Relaxed structures from a DFT study of Si(OEt)4 adsorbed on GaN(0001), with OH on three in four of the top Ga atoms and H2O on the rest

They can include metastable forms and reference structures, such as a clean host or a free molecule. Learned potentials proposed many of the starting structures, and made any amorphous part.

A slab (C8Ga48H44N48O16Si), relaxed in r2SCAN+rVV10 with the first 57 atoms held:
165
Lattice="11.0056 0 0 -5.5028 9.5311 0 0 0 36" pbc="T T F"
H 1.828 0.011 5
H -0.904 1.588 5.001
H 1.827 3.166 5.001
H 7.331 3.188 5
H 4.599 4.765 5.001
H 7.33 6.343 5
H 1.828 6.365 5.001
H -0.904 7.942 5.001
H 1.827 9.52 5.001
N 7.339 0.003 6.021
N 4.586 1.588 5.954
N 10.085 1.588 6.021
N 1.836 3.18 6.021
N 7.339 3.174 6.02
N -0.917 4.766 5.954
N 4.582 4.765 6.021
N -3.667 6.357 6.02
N 1.836 6.351 6.021
N -0.921 7.942 6.021
N 4.586 7.942 5.954
N -3.667 9.528 6.02
Ga 3.708 0.068 6.604
Ga 0.917 1.588 6.64
Ga 6.341 1.589 6.604
Ga 3.708 3.109 6.604
Ga -1.795 3.245 6.604
Ga 0.839 4.766 6.604
Ga 6.42 4.765 6.64
Ga -1.795 6.286 6.604
Ga 3.708 6.422 6.604
Ga 0.917 7.942 6.64
Ga 6.342 7.943 6.604
Ga 3.708 9.463 6.603
N 3.668 0 8.56
N 9.171 0 8.56
N 0.917 1.589 8.56
N 6.42 1.589 8.56
N -1.834 3.177 8.56
N 3.668 3.177 8.56
N 0.917 4.766 8.56
N 6.42 4.766 8.56
N -1.834 6.354 8.56
N 3.668 6.354 8.56
N -4.586 7.943 8.56
N 0.917 7.943 8.56
Ga 1.834 0 9.198
Ga 7.337 0 9.198
Ga -0.917 1.589 9.198
Ga 4.586 1.589 9.198
Ga 1.834 3.177 9.198
Ga 7.337 3.177 9.198
Ga -0.917 4.766 9.198
Ga 4.586 4.766 9.198
Ga -3.668 6.354 9.198
Ga 1.834 6.354 9.198
Ga -0.917 7.943 9.198
Ga 4.586 7.943 9.198
N -0.914 1.6 11.131
N 1.837 3.17 11.14
N -0.916 4.77 11.136
N 4.589 4.769 11.148
N 7.338 6.337 11.138
N 1.832 6.355 11.14
N -0.911 7.943 11.137
N 4.581 7.95 11.138
N -3.667 9.523 11.127
N 7.327 0.004 11.15
N 4.591 1.588 11.155
N 7.331 3.169 11.153
Ga 9.168 0.019 11.772
Ga 0.919 1.572 11.774
Ga 6.417 1.587 11.837
Ga -1.833 3.188 11.79
Ga 3.673 3.175 11.785
Ga 0.914 4.761 11.778
Ga 6.423 4.756 11.807
Ga -1.83 6.357 11.793
Ga 3.665 6.363 11.777
Ga 0.916 7.941 11.802
Ga 6.425 7.931 11.765
Ga -1.836 9.525 11.789
N 9.179 0.037 13.706
N 0.93 1.561 13.705
N -1.828 3.199 13.722
N 3.67 3.192 13.742
N 0.924 4.752 13.721
N -1.832 6.359 13.726
N 3.671 6.378 13.734
N 0.921 7.928 13.743
N 6.42 7.918 13.692
N -1.848 9.518 13.721
N 6.409 1.58 13.825
N 6.414 4.745 13.763
Ga 1.825 3.16 14.29
Ga 4.588 4.784 14.326
Ga 4.6 7.974 14.272
Ga -0.899 1.62 14.357
Ga 4.544 1.574 14.399
Ga 7.367 3.173 14.431
Ga -0.912 4.779 14.389
Ga 1.831 6.344 14.369
Ga -3.663 6.351 14.378
Ga -0.923 7.942 14.391
Ga -3.676 9.502 14.372
Ga 1.855 9.505 14.395
O 4.102 1.581 16.198
O -0.661 1.783 16.179
O 1.818 2.844 16.206
O 7.746 3.386 16.215
O 4.218 4.852 16.207
O -0.65 5.019 16.194
O 2.028 6.083 16.202
O 7.261 6.451 16.197
O -0.846 8.19 16.209
O 4.609 8.251 16.188
O -3.992 9.342 16.194
O 2.195 9.287 16.199
H 2.627 2.248 16.376
H 0.955 2.373 16.412
H 3.31 5.351 16.356
H 3.751 8.746 16.393
H 5.438 8.806 16.372
H 4.111 0.659 16.509
H 9.576 2.261 16.529
H 1.235 5.618 16.527
H -3.539 8.537 16.499
H 7.408 5.568 16.566
H -0.966 7.334 16.643
H 1.514 8.721 16.587
H -1.377 4.617 16.685
H 7.093 3.082 16.871
H 4.852 5.033 16.951
H 5.905 0.794 17.882
H 6.076 7.141 18.094
H 3.517 2.67 18.45
O 6.196 2.729 18.433
O 5.61 5.197 18.433
H 3.587 6.993 18.404
H 8.296 1.062 18.528
H 8.642 3.825 18.705
C 6.18 1.333 18.788
H 2.358 4.853 18.765
H -2.666 5.566 18.84
H 1.203 3.525 18.887
C 5.639 6.566 18.908
C 7.534 0.89 19.29
C -2.241 4.698 19.349
C 4.258 7.063 19.263
C 3.201 2.987 19.45
C 2.071 3.987 19.363
H 5.404 1.16 19.541
Si 5.719 3.909 19.453
H -1.17 4.876 19.478
H 2.011 9.351 19.507
H 4.32 8.114 19.555
H 6.305 6.617 19.774
H 2.882 2.095 19.997
H 3.833 6.497 20.094
H 7.808 1.419 20.206
O 4.318 3.535 20.171
H 1.787 4.329 20.36
O 6.722 4.222 20.677
C 8.126 4.473 20.705
H 8.599 3.622 21.204
H -2.732 5.349 21.344

A slab (C8Ga48H44N48O16Si), relaxed in r2SCAN+rVV10 with the first 57 atoms held:
165
Lattice="11.0056 0 0 -5.5028 9.5311 0 0 0 36" pbc="T T F"
H 1.828 0.011 5
H -0.904 1.588 5.001
H 1.827 3.166 5.001
H 7.331 3.188 5
H 4.599 4.765 5.001
H 7.33 6.343 5
H 1.828 6.365 5.001
H -0.904 7.942 5.001
H 1.827 9.52 5.001
N 7.339 0.003 6.021
N 4.586 1.588 5.954
N 10.085 1.588 6.021
N 1.836 3.18 6.021
N 7.339 3.174 6.02
N -0.917 4.766 5.954
N 4.582 4.765 6.021
N -3.667 6.357 6.02
N 1.836 6.351 6.021
N -0.921 7.942 6.021
N 4.586 7.942 5.954
N -3.667 9.528 6.02
Ga 3.708 0.068 6.604
Ga 0.917 1.588 6.64
Ga 6.341 1.589 6.604
Ga 3.708 3.109 6.604
Ga -1.795 3.245 6.604
Ga 0.839 4.766 6.604
Ga 6.42 4.765 6.64
Ga -1.795 6.286 6.604
Ga 3.708 6.422 6.604
Ga 0.917 7.942 6.64
Ga 6.342 7.943 6.604
Ga 3.708 9.463 6.603
N 3.668 0 8.56
N 9.171 0 8.56
N 0.917 1.589 8.56
N 6.42 1.589 8.56
N -1.834 3.177 8.56
N 3.668 3.177 8.56
N 0.917 4.766 8.56
N 6.42 4.766 8.56
N -1.834 6.354 8.56
N 3.668 6.354 8.56
N -4.586 7.943 8.56
N 0.917 7.943 8.56
Ga 1.834 0 9.198
Ga 7.337 0 9.198
Ga -0.917 1.589 9.198
Ga 4.586 1.589 9.198
Ga 1.834 3.177 9.198
Ga 7.337 3.177 9.198
Ga -0.917 4.766 9.198
Ga 4.586 4.766 9.198
Ga -3.668 6.354 9.198
Ga 1.834 6.354 9.198
Ga -0.917 7.943 9.198
Ga 4.586 7.943 9.198
N -0.912 1.602 11.131
N 1.835 3.175 11.142
N 7.336 3.163 11.144
N -0.917 4.771 11.14
N 4.586 4.771 11.142
N 7.338 6.34 11.131
N 1.826 6.361 11.146
N -0.91 7.941 11.147
N 4.587 7.952 11.134
N -3.666 9.526 11.129
N 4.59 1.592 11.153
N 1.823 9.528 11.153
Ga 9.171 0.019 11.766
Ga 0.919 1.576 11.777
Ga 6.419 1.584 11.828
Ga -1.833 3.188 11.794
Ga 3.67 3.179 11.781
Ga 0.912 4.766 11.788
Ga 6.428 4.752 11.784
Ga -1.838 6.355 11.797
Ga 3.664 6.369 11.765
Ga -4.577 7.931 11.767
Ga 0.913 7.942 11.83
Ga -1.835 9.528 11.787
N 3.659 0 13.718
N 9.187 0.034 13.694
N 0.933 1.569 13.708
N -1.832 3.197 13.729
N 3.666 3.201 13.746
N 6.421 4.733 13.716
N 0.917 4.76 13.737
N -1.854 6.352 13.734
N 3.674 6.388 13.71
N 6.431 7.92 13.7
N 6.411 1.574 13.805
N 0.914 7.933 13.798
Ga 1.822 3.167 14.301
Ga 4.598 4.79 14.279
Ga 4.605 7.979 14.262
Ga -0.9 1.617 14.358
Ga 4.556 1.582 14.383
Ga 7.355 3.165 14.417
Ga -0.921 4.778 14.399
Ga 1.848 6.339 14.395
Ga 7.322 6.338 14.383
Ga -0.952 7.944 14.398
Ga -3.667 9.512 14.375
Ga 1.869 9.52 14.415
O 4.183 1.694 16.186
O -0.595 1.823 16.162
O 1.874 2.875 16.224
O 7.625 3.336 16.231
O -0.743 5.072 16.207
O 4.601 5.077 16.192
O 2.188 6.069 16.191
O 6.971 6.185 16.202
O -1.206 8.072 16.208
O 4.68 8.24 16.181
O -3.94 9.362 16.198
O 2.409 9.502 16.169
H 2.703 2.302 16.389
H 1.035 2.381 16.45
H 3.723 5.535 16.407
H 5.422 5.649 16.374
H 5.554 8.728 16.374
H 3.862 8.81 16.379
H 7.37 5.337 16.473
H -3.25 8.77 16.54
H 4.337 0.856 16.646
H 9.578 2.054 16.597
H 1.448 5.592 16.596
H -1.176 7.17 16.564
H -1.281 4.441 16.701
H 7.001 2.851 16.796
H 1.76 9.442 16.895
H 0.5 7.457 17.974
H 3.921 3.845 18.449
H 6.377 4.378 18.356
O 6.122 2.365 18.545
H 2.93 7.501 18.479
O 0.956 9.37 18.464
H 9.539 0.191 18.587
H -1.676 9.201 18.599
H 3.372 1.372 18.777
H 8.688 2.521 18.904
C 0.868 7.986 18.854
H -0.146 1.301 18.95
C 5.962 3.686 19.093
H 2.279 0.099 19.329
C 3.329 0.39 19.252
C 2.204 7.431 19.291
C 9.959 0.837 19.359
C 4.507 4.002 19.356
Si 6.406 1.087 19.522
H 2.088 6.375 19.546
H 4.406 5.047 19.657
H 0.125 7.887 19.652
C 8.961 1.899 19.767
H 6.556 3.783 20.01
H 10.234 0.221 20.217
H 4.107 3.375 20.155
H 2.588 7.96 20.165
O 7.788 1.318 20.343
H 9.389 2.558 20.527
C 3.946 0.424 20.636
O 5.31 0.845 20.681
H -1.607 8.965 21.099
H 3.388 1.111 21.279

A slab (C8Ga48H44N48O16Si), relaxed in r2SCAN+rVV10 with the first 57 atoms held:
165
Lattice="11.0056 0 0 -5.5028 9.5311 0 0 0 36" pbc="T T F"
H 1.828 0.011 5
H -0.904 1.588 5.001
H 1.827 3.166 5.001
H 7.331 3.188 5
H 4.599 4.765 5.001
H 7.33 6.343 5
H 1.828 6.365 5.001
H -0.904 7.942 5.001
H 1.827 9.52 5.001
N 7.339 0.003 6.021
N 4.586 1.588 5.954
N 10.085 1.588 6.021
N 1.836 3.18 6.021
N 7.339 3.174 6.02
N -0.917 4.766 5.954
N 4.582 4.765 6.021
N -3.667 6.357 6.02
N 1.836 6.351 6.021
N -0.921 7.942 6.021
N 4.586 7.942 5.954
N -3.667 9.528 6.02
Ga 3.708 0.068 6.604
Ga 0.917 1.588 6.64
Ga 6.341 1.589 6.604
Ga 3.708 3.109 6.604
Ga -1.795 3.245 6.604
Ga 0.839 4.766 6.604
Ga 6.42 4.765 6.64
Ga -1.795 6.286 6.604
Ga 3.708 6.422 6.604
Ga 0.917 7.942 6.64
Ga 6.342 7.943 6.604
Ga 3.708 9.463 6.603
N 3.668 0 8.56
N 9.171 0 8.56
N 0.917 1.589 8.56
N 6.42 1.589 8.56
N -1.834 3.177 8.56
N 3.668 3.177 8.56
N 0.917 4.766 8.56
N 6.42 4.766 8.56
N -1.834 6.354 8.56
N 3.668 6.354 8.56
N -4.586 7.943 8.56
N 0.917 7.943 8.56
Ga 1.834 0 9.198
Ga 7.337 0 9.198
Ga -0.917 1.589 9.198
Ga 4.586 1.589 9.198
Ga 1.834 3.177 9.198
Ga 7.337 3.177 9.198
Ga -0.917 4.766 9.198
Ga 4.586 4.766 9.198
Ga -3.668 6.354 9.198
Ga 1.834 6.354 9.198
Ga -0.917 7.943 9.198
Ga 4.586 7.943 9.198
N -0.91 1.598 11.129
N 1.835 3.175 11.141
N 7.334 3.163 11.147
N -0.923 4.78 11.146
N 4.594 4.768 11.145
N 7.341 6.342 11.143
N 1.831 6.355 11.136
N -0.913 7.939 11.145
N 4.581 7.953 11.133
N -3.665 9.524 11.127
N 1.822 9.53 11.149
N 4.588 1.59 11.152
Ga 9.166 0.02 11.77
Ga 0.921 1.575 11.772
Ga 6.415 1.582 11.826
Ga -1.83 3.184 11.787
Ga 3.672 3.178 11.78
Ga 0.91 4.768 11.78
Ga 6.434 4.753 11.796
Ga -1.837 6.365 11.825
Ga 3.665 6.364 11.765
Ga 0.916 7.936 11.811
Ga 6.421 7.935 11.763
Ga -1.833 9.525 11.789
N 9.174 0.039 13.705
N 0.939 1.566 13.703
N -1.822 3.185 13.713
N 3.668 3.199 13.746
N 6.434 4.732 13.744
N 0.916 4.762 13.721
N 3.679 6.378 13.709
N 6.412 7.928 13.691
N -1.84 9.522 13.719
N 6.402 1.569 13.803
N -1.851 6.374 13.791
N 0.926 7.917 13.752
Ga 1.82 3.174 14.281
Ga 4.599 4.785 14.288
Ga 4.591 7.976 14.266
Ga -0.891 1.613 14.358
Ga 4.548 1.578 14.395
Ga 7.374 3.152 14.409
Ga -0.915 4.767 14.396
Ga 1.849 6.334 14.387
Ga 7.309 6.344 14.395
Ga -0.906 7.957 14.432
Ga -3.664 9.498 14.356
Ga 1.85 9.507 14.391
O -3.921 9.124 16.144
O -0.599 1.699 16.18
O 4.143 1.68 16.201
O 1.817 2.88 16.204
O 7.747 3.144 16.205
O -0.701 4.813 16.202
O 4.647 5.032 16.206
O 2.188 6.033 16.178
O 6.885 6.289 16.198
O 4.44 8.171 16.189
O -0.614 8.343 16.202
O 2.171 9.27 16.202
H 2.644 2.328 16.406
H 0.947 2.407 16.402
H 3.778 5.485 16.431
H 5.472 5.625 16.373
H 3.518 8.646 16.353
H -4.049 7.195 16.547
H 5.185 8.724 16.515
H 4.363 0.817 16.591
H 9.628 2.126 16.573
H -1.504 4.453 16.604
H 1.444 5.564 16.583
H 1.415 8.797 16.587
H 2.043 0.125 16.804
H 6.992 2.93 16.761
H -1.264 8.031 16.849
H -2.169 5.715 18.144
H 0.158 6.66 18.06
H 3.64 6.986 18.337
H 0.273 1.178 18.497
H 5.862 5.85 18.648
O -2.193 7.718 18.588
H 1.549 2.378 18.744
O 2.171 0.453 18.883
C -1.783 6.375 18.924
O 6.087 7.882 18.908
C -0.276 6.315 18.999
C 1.142 1.434 19.111
H 0.049 5.285 19.164
C 5.52 6.632 19.334
C 4.013 6.735 19.33
Si -3.455 8.428 19.341
H 3.575 5.78 19.629
H 0.102 6.939 19.812
H -2.235 6.081 19.879
H 3.68 7.503 20.03
H 5.887 6.392 20.338
C 0.758 1.564 20.569
H 0.034 2.374 20.679
H 0.305 0.647 20.948
O -3.346 8.195 20.951
H 1.631 1.799 21.181
H 3.696 0 21.346
H -1.404 7.822 21.552
C -2.191 8.569 21.705
C -2.567 8.655 23.165
H -3.339 9.41 23.317
H -2.952 7.696 23.515
H -1.696 8.92 23.768

The free adsorbate (C8H20O4Si), relaxed in r2SCAN+rVV10:
33
C8H20O4Si
Si -0.05 -0.095 0.055
C 1.845 -3.042 -0.17
C 0.437 -2.653 -0.569
O 0.372 -1.287 -0.973
H 1.886 -4.104 0.083
H 2.171 -2.472 0.7
H 2.54 -2.857 -0.991
H -0.255 -2.84 0.261
H 0.102 -3.251 -1.421
C -3.507 0.02 -0.326
C -2.567 -1.047 0.193
O -1.426 -0.483 0.835
H -4.4 -0.442 -0.752
H -3.814 0.686 0.481
H -3.023 0.615 -1.101
H -3.068 -1.668 0.941
H -2.254 -1.703 -0.627
C 2.993 0.653 -0.077
C 2.361 0.498 1.292
O 0.981 0.155 1.282
H 2.907 -0.265 -0.658
H 2.527 1.458 -0.646
H 4.053 0.888 0.041
H 2.882 -0.282 1.857
H 2.46 1.427 1.862
C -1.434 3.038 0.094
C -0.108 2.552 -0.454
O -0.177 1.206 -0.915
H -1.741 2.439 0.953
H -1.347 4.079 0.412
H -2.212 2.973 -0.667
H 0.198 3.157 -1.31
H 0.669 2.645 0.314
